Simulation summary

According to r²SCAN, vacancy-mediated migration of Sn in CW (space group P6̄m2) (on W's site, paired with a vacancy of W) has a Bader charge of Sn (at the transition state) of 1.51 e, a magnetic moment of Sn (at the transition state) of 0 μB, a relaxation volume (at the transition state) of 5.2 Å³, a shortest Sn-C distance (at the transition state) of 2.27 Å and a shortest Sn-W distance (at the transition state) of 2.83 Å.

At the r²SCAN level, the Na_In defect in zincblende InP (space group F4̄3m) (net spin 0 μB at charge 0 and 1 μB at charge -1) (remark: the spin is unsure; one vibration describes it poorly; one charge would lose its carrier to a band; from an extrapolated curve; such values missed their lab check) shows a Huang Rhys factor (charge 0, from the geometry of charge -1) of 11 and a Huang Rhys factor (charge -1, from the geometry of charge 0) of 74.

At the r2SCAN+rVV10 level, polar orthorhombic (Pca21) Hf0.5Zr0.5O2 with Be on 3.12% of the cation sites and compensating vacancies on 1.56% of the O sites ((001) film at 0% biaxial strain, one quasi-random Zr16Hf15BeO63 cell, uniform polarization reversal through the tetragonal structure) (remark: the tetragonal structure is distorted) shows a mean travel of the anions relative to the cations of 0.484 Å and an effective charge of an anion over its travel of -2.00 e.

At the optB86b-vdW on r2SCAN geometries level, vacancy-mediated migration of Ta in AlMo₃ (space group Pm3̄n) (on Mo's site, paired with a vacancy of Mo, rich limits set by the pure elements or spontaneous vacancies, ignoring other compounds) (remark: the same calculation in r2SCAN missed its lab check; an upper bound; diffusion in real samples may be far faster) shows an activation energy of diffusion with equilibrium vacancies (Mo-rich) of 6.60 eV and an activation energy of diffusion with equilibrium vacancies (Al-rich) of 6.30 eV.

At the DD-PBE0 level, Cl occupying the oxygen site in a-InGaZnO₄ cooled from the melt at 270 K/ps (at an O site originally bonded to Ga at 1.82 Å, In at 2.14 Å, In at 2.32 Å) (remark: a learned potential made the glass; not checked against measurements; one site in one model; includes a lasting rearrangement of the glass) shows a Fermi level, counted upwards from the conduction band minimum, at which the ion takes two electrons and parts into a neutral O vacancy and a distant ion (charge +1) of 0.01 eV.

At the r2SCAN + T-matrix and Boltzmann transport level, the Ni_Ga defect in monoclinic Ga₂O₃ (octahedral Ga site, charge +1, no free-carrier scattering, 1e20 defects/cm³) (remark: this method missed its lab check on dopants that give free carriers; the defect's scattering is probably a little low; the change in the bonds probably reaches beyond the atoms calculated) shows a mean phonon-defect scattering rate (1.5 THz) of 0.66 ns⁻¹, a mean phonon-defect scattering rate (2 THz) of 2.5 ns⁻¹, a mean phonon-defect scattering rate (3 THz) of 9.6 ns⁻¹, a mean phonon-defect scattering rate (4 THz) of 34 ns⁻¹ and a mean phonon-defect scattering rate (6 THz) of 62 ns⁻¹.

According to DD-PBE0 on HSE06 geometries, F on O's site next to F on O's site in MgO (space group Fm-3m) (charge +1, spin 1/2, about D2h symmetry, nucleus: O with 6 Mg at 2.09 to 2.12 Å, 3.64 Å from the atom with the most spin, mean of 8 alike) (remark: this charge is never the stable one; the sign means little, as η is near 1) has a quadrupole coupling eQVzz/h of ¹⁷O of -0.20 MHz.

According to ωB97M-V/SMD//B3LYP-D4, the first intermediate in the aqueous cleavage of the W-O bond of WO2(OH)-OWO2OH (a cluster model of WO3) by oxalic acid (3 further explicit waters, etchant at 1 mol/L, a path on which the metal first binds the new group; at this point: with the bond whole and a new group other than water on the metal) has a W-O Wiberg bond order (bond to the leaving group) of 0.69, an intrinsic atomic orbital charge on the central W of 2.12 e and an intrinsic atomic orbital charge on the leaving O of -0.81 e.

At the r2SCAN+rVV10 level, a single W atom adsorbed on clean GaAs(110) (including any reaction with the surface) (remark: this method missed its lab check; may include a change of the surface itself; an atom lies within the surface; it reacts with the surface, and a lower structure may well be missing) shows a binding energy against the free atom (positive if bound) of 4.79 eV.

According to HSE06, As on Ge's site next to Bi on Ge's site in diamond-cubic Ge (space group Fd-3m) (net spin 1 μB at charge +1 and 0 μB at charge 0) (remark: one charge is never the lowest (negative U); it has rearranged away from the named sites; from an extrapolated curve; such values missed their lab check) has a relaxation energy (charge +1, from the geometry of charge 0) of 0.59 eV and a relaxation energy (charge 0, from the geometry of charge +1) of 0.68 eV.

According to r2SCAN+rVV10, the reaction P-O + H2S → P-SH + H-O of one molecule with one P-O bond in B/P co-doped amorphous silica (3 B and 2 P per 14 Si, Si₂₈B₆P₄O₇₅ supercell) (at one 1.59 Å bond picked as typical, with the attacked P bonded to 4 O, and the leaving O to 1 P and 1 Si at an angle of 129° to the bond, in the product) (remark: the glass is a bond-switching model) has a distance from the attacked P to the leaving O of 3.53 Å, a distance from the attacked P to the molecule's S of 2.06 Å, a distance from the molecule's S to the transferred H of 5.19 Å and a distance from the leaving O to the transferred H of 0.97 Å.

At the r²SCAN level, an O atom (bonded to 2 In, 1 Ga and 1 Zn; 2.53 Å from the defect) at interstitial H (charge -1; as a hydroxyl; nearest metals Ga at 2.3 Å, In at 2.7 Å, Zn at 2.7 Å, In at 2.9 Å and In at 3.0 Å) in a-InGaZnO (In:Ga:Zn = 2:1:3) (remark: not checked against measurements; a learned potential made the glass; the structure isn't a minimum in HSE06; it may ionize in a larger cell; metals trap two of the electrons, and in HSE06 such forms are almost never as stable as charge +1; without the cell's charged background, about 0.2 eV higher per unit of positive charge; with the core hole its sign may differ) shows an initial-state O 1s binding-energy shift (relative to its element's mean in the defect-free film) of 0.40 eV and an initial-state O 1s binding-energy shift (relative to the same atom without the defect) of -0.04 eV.

At the DD-r2SCAN level, the Sn_Zr defect in monoclinic O₂Zr (net spin 0 μB at charge 0 and 1 μB at charge -1) (remark: one charge is never the lowest (negative U); such values missed their lab check) shows a vertical photoionization energy (electron release from charge -1) of 2.23 eV.

At the r2SCAN+rVV10//rev-vdW-DF2 level, MoOCl₄* + Si* → MoOCl₃* + SiCl* on Mo(321) (5.4 Si/nm² precoverage) (1.11 nm² cell) (remark: the same calculation in rev-vdW-DF2 missed its lab check on clean surfaces' barriers; it may split as it lands; a lower minimum lies just before the saddle; only an estimate, as no saddle converged) shows an activation barrier from the separately adsorbed reactants of 0.04 eV.

According to GGA-PBEsol, molybdenum at the coincidence-lattice interface between the (0001) face of Ru and the (001) face of TiN (one solute atom per 1.01 nm², matched at 16:11 surface cells, rotated by 4.3°, TiN strained by 3.1% and -0.2%) (remark: the same calculation in r2SCAN missed its lab check; an idealized interface, with no sites tried inside the TiN) has a Rice-Wang change in the work of separation per solute atom (negative if embrittling) (solute on the Ru fracture surface) of -0.07 eV.

According to r2SCAN-D4//ωB97X-D3(BJ), the gas-phase adduct of Sn(NH₂)Cl₃ with NH₃ preceding protonolysis to Sn(NH₂)₂Cl₂ and HCl (singlet) (remark: not checked against measurements) has an enthalpy at 298 K relative to the separated reactants of -59.7 kJ/mol.

At the ωB97M-V//ωB97X-D3(BJ) level, the gas-phase reaction Al(C₂H₅)₃ + PH₃ → Al(C₂H₅)₂(PH₂) + C₂H₆ shows a Eckart tunneling factor at the highest transition state (100 °C) of 3.3, a Eckart tunneling factor at the highest transition state (200 °C) of 2, a Eckart tunneling factor at the highest transition state (300 °C) of 1.6 and a Eckart tunneling factor at the highest transition state (400 °C) of 1.4.

At the ωB97M-V with measured sublimation enthalpies level, the reaction Pt(CH3)2(CO)2(g) + O2(g) → Pt(s) + 4 CO(g) + 3 H2(g) (remark: this method missed its lab check) shows a reaction enthalpy at 298 K of -2.33 eV.

At the r2SCAN on HSE06 geometries level, Ti on Y's site in cubic Y2O3 (space group Ia-3) (charge +2, spin 1/2, on the Y site with 6 O at a mean 2.28 Å, about C1 symmetry) shows a net spin on all the O atoms of 1.04 electrons, a net spin on all the Ti atoms of -0.02 electrons and a net spin on all the Y atoms of -0.03 electrons.

According to PBEsol on HSE06 geometries, the Tc_Al defect in wurtzite AlN (charge +2, spin 1, about C3v symmetry, nucleus: N with 1 Tc at 1.89 Å and 3 Al at 1.95 to 1.97 Å, 1.89 Å from the atom with the most spin, mean of 3 alike) has an isotropic ¹⁴N hyperfine coupling a of -1.11 MHz, an axial ¹⁴N hyperfine coupling b (A∥ = a + 2b) of -1.51 MHz, a quadrupole coupling eQVzz/h of ¹⁴N of 1.04 MHz and a net spin on the atom (in its Voronoi cell) of 0.105 electrons.

According to r²SCAN, a V_Hf-F_O pair in HfO₄Si (space group I4₁/amd) (charge -1, C1 symmetry, local vibrational mode: the 3rd highest of 3 found about its light atoms, in a phonon gap) (remark: its lab check passed, but had no case like this; may lie within the host's longitudinal optical band) has an isotope shift of the harmonic wavenumber (¹⁸O in place of ¹⁶O at the defect's O) of -8.0 cm-1.

According to r2SCAN (VASP), substitutional Mg solute on the Cd site at the (0001) deformation fault (I2) in CdSe (space group P6₃mc) (charge 0) has a relaxation volume (far from the fault) of -5.6 Å³.

According to GGA-PBEsol, interstitial Pt in wurtzite ZnO (space group P63mc) (in the lowest form on its migration path) (remark: a rival form or path lies close; not checked against measurements) has a relaxation volume (charge +1, Fermi level at the valence band top) of 21.6 Å³ and a relaxation volume (charge +1, Fermi level at the conduction band bottom) of 23.2 Å³.

At the r2SCAN+rVV10 with HSE06 band edges level, the Cr_Ge defect in Ge₄SSe₃ (space group P1̄) (an ordered alloy, on the 2i site with 1 S + 2 Se neighbours at a mean 2.53 Å, with the pure elements as reservoirs) (remark: not checked against measurements) shows a formation energy with Fermi level in mid gap of -0.32 eV and a most stable charge with Fermi level in mid gap of 0.00 e.

At the PBEsol ΔSCF on r2SCAN+rVV10 geometries level, a C atom (bonded to H and 2 C) of intact adsorbed HfCp2Me2 on adsorbate-free Ru(0001) (coverage 0.99 per nm²) (remark: its lab check passed, but had no case like this; partly dissociated, with a bond stretched by over 18%) shows a core-level C 1s binding energy (from the Fermi level, calibrated to one measured line) of 284.24 eV.

According to harmonic transition-state theory on optB88-vdW//rev-vdW-DF2, the reaction HF* → F* + H* on Ru/Si-terminated CsCl-type RuSi(110) precovered with 10.3 F per nm² (0.97 nm² cell) (remark: the same calculation in rev-vdW-DF2 missed its lab check on clean surfaces' barriers; the surface itself rearranges; the layer rearranges into a lower form than its reference; the layer has a lower arrangement that the search missed; the barrier may be too high, as the path starts above the reactants' lowest state; counts from the reactant's rearranged layer; the top may be too high, as its layer is in a higher form than the reactant's; the search may have missed a lower arrangement of the layer; may include a further rebuilding of the surface; the layer is metastable; a lower path, on which other bonds change too, may exist) has a log10 of the forward rate constant in s⁻¹ (200 °C) of -3.0, a log10 of the forward rate constant in s⁻¹ (300 °C) of -0.3 and a log10 of the forward rate constant in s⁻¹ (400 °C) of 1.7.

At the rev-vdW-DF2 level, the reaction Al(N(CH3)2)Cl* → Al(N(CH3)2)* + Cl* on Al/Cu-terminated θ-CuAl2(101) (remark: this method puts whole depositions too far uphill) shows a reaction energy (each species adsorbed separately) of 0.24 eV.

At the RPBE//r2SCAN+rVV10 level, the etch step (*NH)2(*O)Si(OH) + HF(g) + NH3(g) → (*NH)2SiF(OH) + *OH + NH3(g) (HF breaking the Si-O back bond, with NH3 as the proton's relay) on amorphous Si2N2O with 1.7 NH2, 3.4 OH and 3.4 NH per nm² (at the Si that starts bonded to O at 1.62, O at 1.66, N at 1.70 and N at 1.73 Å, whose 1.66 Å bond breaks, 1.18 nm² cell) (remark: r2SCAN+rVV10 missed its lab check on barriers; a higher saddle may lie on the way; its edge-sharing tetrahedra may be unusually reactive; one patch of a glass that a learned potential made; one site of one small amorphous model; the surface is metastable, as it has a lower form) shows a transition-state energy (relative to the separated reactants) of 0.66 eV and a reverse barrier (from the adsorbed products) of 1.34 eV.

According to r2SCAN-D4//ωB97X-D3(BJ), the gas-phase dissociative electron attachment e⁻ + NbCl5(SMe2) → NbCl4(SMe2)⁻ + Cl (remark: not checked against measurements) has a thermochemical threshold energy at 0 K of 0.88 eV.

According to HSE06 on r2SCAN+rVV10 geometries, GaN:Sr,Sn (16.7 and 16.7 cat%, respectively), layered hexagonal structure with the layers fixed flat (stress-free, one quasi-random Ga32Sr8Sn8N48 cell) (remark: not checked against measurements) has an energy relative to the wurtzite phase of 374.4 meV per formula unit.

According to HISS, a V_O-W_Hf pair in monoclinic HfO₂ (on the O site with 3 Hf neighbours at a mean 2.08 Å, net spin 1 μB at charge +3 and 2 μB at charge +2) (remark: the spin is unsure; the pair isn't bound at some charges; such barriers missed their lab check, and real ones can be far lower) has a Marcus capture barrier (electron capture at charge +3) of 0.97 eV.

According to r2SCAN+rVV10, single-layer CuInP₂Se₆ with the CuInP₂S₆ structure (at -1% biaxial strain, uniform polarization reversal at fixed lattice, starting with the dipole pointing up, s is the path length over all atoms) (remark: not checked against measurements) has an energy relative to the start at s = 0.28 Å of 17.1 meV per 10-atom cell, an energy relative to the start at s = 0.55 Å of 46.4 meV per 10-atom cell, an energy relative to the start at s = 0.83 Å of 68.9 meV per 10-atom cell, an energy relative to the start at s = 1.1 Å of 80.8 meV per 10-atom cell and an energy relative to the start at s = 1.39 Å of 83.3 meV per 10-atom cell.